First-principles data

- 4H-silicon carbide, missing C atom, C site with quasi-cubic stacking, spin magnetic moments of 1 μB in the +1 charge state and 0 μB in the 0 charge state, with the 0 state in a metastable atomic configuration: HSE06 mass-weighted displacement ΔQ between the charge states (+1/0) 1.80 amu^½ Å, largest displacement of an atom between the charge states (+1/0) 0.16 Å
- CHOH on Cl-precovered Rh(111) (6.0 Cl/nm²), in-plane cell area 1.01 nm²: r2SCAN+rVV10//rev-vdW-DF2 (remark: the same calculation in rev-vdW-DF2 missed its lab check on clean surfaces; the slab's lower magnetic state isn't used) formation energy (against CH4(g), H2O(g) and H2(g)) 1.37 eV, change in adsorption energy from the clean surface (positive if weaker) 0.10 eV
- amorphous indium gallium zinc oxide with an atomic ratio of In:Ga:Zn = 3:1:1, O atom (bonded to 3 In and 1 Zn at 2.10 to 2.40 Å), pristine, quenched model 4: LAK on r2SCAN geometries (remark: such values missed their lab check; a learned potential made the glass) quadrupole coupling C_Q of ¹⁷O 3.29 MHz
- gas-phase reaction NiCl2(OH2) → NiCl2 + H2O: ωB97M-V//PBE0-D3(BJ) (remark: this method missed its lab check) bond dissociation enthalpy at 298 K 77.3 kJ/mol, Gibbs energy of reaction at 298 K and 1 bar 44 kJ/mol, Gibbs energy of reaction at 500 K and 1 bar 21 kJ/mol, Gibbs energy of reaction at 700 K and 1 bar -1 kJ/mol
- clean (110) surface of NiAl, C atom (bonded to 2 H, O and C) of intact adsorbed EtOH, θ = 1.08 nm⁻²: PBEsol ΔSCF on r2SCAN+rVV10 geometries (remark: its lab check passed, but had no case like this; the hole is probably overscreened in this small cell) core-level C 1s binding energy (from the Fermi level, calibrated to one measured line) 286.91 eV
- loss of one H atom from adsorbed CH3CH2CH2 to the Mo(321) surface, leaving CH3CHCH2* and H*: optB88-vdW//rev-vdW-DF2 (remark: not checked against measurements) reaction energy (each species adsorbed separately) -0.34 eV
- oxidative addition step Ir(acac)(CO) (g) + H2O (g) → IrH(acac)(OH)(CO) (g), acac: acetylacetonate: transition-state theory with Eckart tunneling on ωB97M-V//ωB97X-D3(BJ) (remark: this method missed its lab check on rates; overstated, as the saddle lies below the reactants; may be far slower at low pressure) log10 of the reaction probability per collision (100 °C, high-pressure limit) 0.0, log10 of the reaction probability per collision (200 °C, high-pressure limit) -0.3, log10 of the reaction probability per collision (300 °C, high-pressure limit) -0.8, log10 of the reaction probability per collision (400 °C, high-pressure limit) -1.2
- hydroxylated m-ZrO2(-111), bridging OH coverage 4.5 nm⁻², MoO2Cl2 adsorbed on a full inhibitor layer of trimethoxy(propyl)silane (bound by Si(nPr)(OMe)3 + H* → SiC5H13O2* + CH4O; 2.3 per nm²), less one molecule per cell,, A = 1.33 nm² per cell: transition-state theory on ωB97M-V//r2SCAN+rVV10 (remark: not checked against measurements; with estimated vibrations) Arrhenius activation energy of molecular desorption (400 °C) 2.58 eV, log10 of the rate constant of molecular desorption in s⁻¹ (250 °C) -6.2, log10 of the rate constant of molecular desorption in s⁻¹ (400 °C) -0.7, log10 of the rate constant of molecular desorption in s⁻¹ (550 °C) 2.8
- gas-phase DEA reaction ZnHCl + e⁻ → ZnH + Cl⁻: PBE0-D3(BJ)//ωB97X-D3(BJ) (remark: not checked against measurements) thermochemical threshold energy at 0 K 1.03 eV
- CoSi2 in Fm-3m, Ag on Co's site: RPBE on r2SCAN geometries (remark: not checked against measurements) solution energy (against bulk Ag and bulk Co) 2.85 eV
- Si(001)-2×1 surface with a single subsurface P atom beneath the reactive site, otherwise clean, reaction GeH3* → GeH2* + H* (decomposition of an adsorbed fragment; the group's H moves to a surface Si atom that is three or more bonds from its site, and its Ge atom bonds to a surface Si atom that is two bonds from its site) at the two atoms of one dimer (Si-GeH3 and Si-H), A = 2.36 nm² per surface cell: r2SCAN+rVV10 (remark: this method missed its lab check on barriers; a bare dimer is flat rather than buckled in some state; its electronic state is in doubt) activation barrier 0.63 eV, reverse barrier 1.74 eV
- the gas-phase dissociative ionization e⁻ + Cu(OH)(Me-amd) → Cu(OH)⁺ + Me-amd + 2 e⁻, Me-amd: N,N'-dimethylacetamidinato: r2SCAN-D4//ωB97X-D3(BJ) (remark: not checked against measurements) thermochemical threshold energy at 0 K 12.08 eV
- amorphous indium gallium zinc oxide with an atomic ratio of In:Ga:Zn = 1:3:6, O atom (bonded to 2 Ga and 2 Zn at 1.85 to 2.16 Å), pristine, quenched model 3: HSE06 on r2SCAN geometries (remark: such values missed their lab check; a learned potential made the glass) quadrupole coupling C_Q of ¹⁷O 3.88 MHz
- β-gallium oxide, N interstitial defect, charge +2, spin 1/2, about C1 symmetry, nucleus: Ga with 3 O at 1.79 to 1.82 Å and 1 N at 1.98 Å, 1.98 Å from the atom with the most spin: HSE06 (remark: the isotropic part lacks core polarization) isotropic ⁶⁹Ga hyperfine coupling a -40.6 MHz, axial ⁶⁹Ga hyperfine coupling b (A∥ = a + 2b) -2.64 MHz
- diamond cubic Si in Fd-3m, Au on Si's site next to interstitial F, charge +1, spin 1/2, about Cs symmetry, nucleus: Si with 3 Si at 2.34 Å and 1 Au at 2.46 Å, with the most spin: r2SCAN on HSE06 geometries (remark: the isotropic part lacks core polarization) isotropic ²⁹Si hyperfine coupling a -103 MHz, axial ²⁹Si hyperfine coupling b (A∥ = a + 2b) -35.5 MHz
- clean tungsten (110) surface, tetrakis(ethylmethylamido)hafnium adsorbed on a full inhibitor layer of bis(dimethylamino)dimethylsilane (bound by SiMe2(NMe2)2 → SiC4H12N* + C2H6N*; 1.3 per nm²), less one molecule per cell,, A = 1.48 nm² per cell: r2SCAN+rVV10 (remark: not checked against measurements) molecular adsorption energy (negative if bound) -2.28 eV